DFT (r2SCAN) run on K4AuCuAs2 (potassium gold copper arsenide) [C2/m, monoclinic], Mg on the Au site, site fraction 1/4 finished: a-axis lattice constant = 7.806 Å, lattice parameter b = 10.01 Å, c lattice constant = 5.888 Å, relative change in mean atomic volume = 1.205 %
DFT (PBEsol) run on Co3CuS8 (cobalt copper sulfide) [R-3, rhombohedral] finished: a-axis lattice constant = 7.735 Å, c lattice constant = 9.433 Å